DFT results

| formula | symmetry | case | theory | remark | result |
|---|---|---|---|---|---|
| ordered Hf0.5Zr0.5O2 | Pc, monoclinic | N substituting for O complexed with Ga substituting for Hf, polar orthorhombic phase, Hf and Zr in alternate (001) planes, charge -1, spin 1/2, on the O site with 2 Hf and 1 Zr at a mean 2.11 Å, about C1 symmetry, nucleus: Zr with 6 O at 2.02 to 2.31 Å and 1 N at 2.25 Å, 2.25 Å from the atom with the most spin | DD-PBE0 on HSE06 geometries | this charge is never the stable one | quadrupole coupling eQVzz/h of ⁹¹Zr 24.0 MHz; net spin on the atom (in its Voronoi cell) -0.005 electrons |
| clean (-111) face of HfO2 in the monoclinic phase | - | surface Hf atom (bonded to 6 O, and to F of the adsorbate; 1.3 Å below the adsorbate-free surface's top heavy atom) beside reacted CF2 (split into CF (on Hf and O) and F (on Hf)), coverage 0.76 per nm² | PBEsol ΔSCF on r2SCAN+rVV10 geometries | its lab check passed, but had no case like this; its calibration, in a metal, may not carry over; other products may be lower; less sure for a transition metal in a compound | core-level Hf 4f7/2 binding energy (from the vacuum level of the adsorbate-free surface, calibrated to one measured line) 21.12 eV |
| Ru(0001) with 1 ML of H in fcc sites | - | surface Ru atom (bonded to 2 H and 9 Ru, and to C of the adsorbate; 0.1 Å above the adsorbate-free surface's top heavy atom) beside intact adsorbed C2H2, coverage 0.99 per nm² | r2SCAN+rVV10 | at best metastable, as a reacted form is lower; a bond of the surface opens | shortest bond length Ru-H 1.82 Å; longest bond length Ru-H 1.83 Å; shortest bond length Ru-Ru 2.63 Å; longest bond length Ru-Ru 2.75 Å; bond length Ru-C (to the adsorbate) 2.04 Å |
| amorphous Ga-Zn mixed oxide with a molar Ga-to-Zn ratio of 1:1 | - | O atom (bonded to 2 Ga and 2 Zn at 1.92 to 2.14 Å) (the lower in coupling of 2 such), defect-free, quenched sample 4 | LAK on r2SCAN geometries | such values missed their lab check; a learned potential made the glass | quadrupole coupling C_Q of ¹⁷O 1.54 MHz |
| H2SO5-induced oxidation in water of the Si–Ge linkage in a Si(GeH3)(OH)2–GeH3 cluster representing SiGe | - | 3 further explicit waters, etchant at 1 mol/L, its parts already together, multistep oxidation | PBE0-D3(BJ)/SMD//B3LYP-D4 | this method missed its lab check; the change with temperature is unreliable; ωB97M-V's barriers for Ge and SiGe are far above those from measured etch rates | log10 of the Eyring rate per bond in s⁻¹ (80 °C, 1 mol/L of preassociated etchant) 1.2; log10 of the Eyring rate per bond in s⁻¹ (130 °C, 1 mol/L of preassociated etchant) 1.5 |
| amorphous InGaZnO4 with 6.9 OH per nm² | - | band of the antisymmetric C-H stretch of CH3 bonded to Si (the higher in wavenumber of 2 such; 3 modes per cell) at the reacting site after the step O-H* + O-SiMe2(NMe2)* → (O)2SiMe2* + HNMe2 (earlier: SiMe2(NMe2)2 binds at O-H and loses NMe2 as HNMe2), 1.2 nm² cell | rev-vdW-DF2 | one small patch, and a learned potential made the glass; the product may have lower forms | mean length of the stretching bonds 1.102 Å |
| alpha-quartz GeO2 | - | H at an interstitial site complexed with N substituting for O, charge +1, C1 symmetry | r²SCAN | - | distance H···O (to the nearest acceptor that the defect's H faces) 2.143 Å; bond length N-H (at the defect) 1.036 Å; net spin moment 1 μB |
| a Si dangling bond (backed by three C) with added SH near the interface of Al2O3 on 4H-SiC(0001) | - | 0.9 Å into the 4H-SiC from interface 1, the Si face, (0001), of 4H-SiC against Al2O3 | r²SCAN | one site in one model; shallow levels aren't counted; a lower structure may be missing; the passivant also bonds to other atoms; the passivant doesn't stay bonded at the defect; the defect moves or rebonds away from this site; a nearby site is lower; a lower state of another sort isn't counted; its depth differs with its charge | stable charge with the Fermi level at the VBM of 4H-SiC 2 e; stable charge with the Fermi level at the CBM of 4H-SiC 0.00 e |
| hydroxylated anatase-phase TiO2 (001), terminal OH site density 4.7 per nm² | - | reaction O-H* + MgCp2 → O-Mg(C5H5)* + CpH (first ligand exchange), 1.28 nm² cell | rev-vdW-DF2//r2SCAN+rVV10 | r2SCAN+rVV10 missed its lab check on barriers; the path ends above the lowest product, and the step's own rise may be far lower | overall barrier (largest rise from any state to a later one, desorption included) 0.36 eV |
| excess nitrogen atom in a-TaC | - | in one cell, at the highest saddle of the easiest endless path, with nearby atoms Ta 1.91, Ta 1.98, Ta 2.00 Å away, without zero-point energy | PBEsol on rescaled r2SCAN geometries | not checked against measurements; a cell of the glass isn't fully settled; the settled glass's own saddles weren't calculated, which makes the barrier unsure; the chain of hops may not join up in DFT; for H in metallic glasses such barriers are mostly above the measured ones; a learned potential made the glass | activation energy of permeation (per atom, from N2 gas) 1.95 eV |
| monoclinic Ga2O3 | - | O vacancy complexed with S substituting for O, on the O site with 3 Ga neighbours at a mean 1.91 Å and the O site with 3 Ga neighbours at a mean 1.87 Å, net spin 1 μB at charge +1 and 0 μB at charge 0, in a metastable form at charge +1 | r²SCAN | one charge is never the lowest (negative U); such barriers missed their lab check, and real ones can be far lower | classical capture barrier from the configuration-coordinate curves (electron capture at charge +1) 0.12 eV; Marcus capture barrier (electron capture at charge +1) 0.18 eV |
| single In adatom on θ-TaN(0001) carrying a complete NH layer on the next N sites | - | unreacted with the surface | RPBE | the same calculation in r2SCAN+rVV10 missed its lab check; an idealized termination | binding energy against the free atom (positive if bound) 1.17 eV |
| the reaction SiH2I2* → SiHI2* + H* on Co/Si-terminated CoSi(100) precovered with 1.9 (EtCp) per nm² | - | 1.56 nm² cell | rev-vdW-DF2 | not checked against measurements; it may split as it lands | reaction energy (each species adsorbed separately) -0.02 eV |
| 4H-SiC | - | Si vacancy complexed with Ga substituting for Si, on the hexagonal site of Si and the hexagonal site of Si, net spin 1 μB at charge 0 and 2 μB at charge -1, in a metastable form at charge -1 | DD-r2SCAN | the same atoms are lower as another defect; may be a broken-symmetry spin state; the spin is unsure; the pair isn't bound at some charges; such values missed their lab check | emission width at 0 K (electron capture at charge 0) 0.36 eV; emission width at 0 K (hole capture at charge -1) 0.31 eV |
| diamond cubic Si | Fd-3m | Ge on Si's site next to S on Si's site, net spin 1 μB at charge +1 and 0 μB at charge 0 | HISS | - | mass-weighted displacement ΔQ between the charge states (+1/0) 0.48 amu^½ Å; largest displacement of an atom between the charge states (+1/0) 0.05 Å |
| dissociation of adsorbed SiH2Br2 into adsorbed SiH2Br and Br on Mo/Si-terminated tetragonal MoSi2(110) | - | - | RPBE//rev-vdW-DF2 | it probably has a faster way to split; the saddle is mainly another motion than the bond's breaking | activation barrier from the adsorbed reactant 0.16 eV; energy of the transition state relative to the gas-phase reactant -0.71 eV |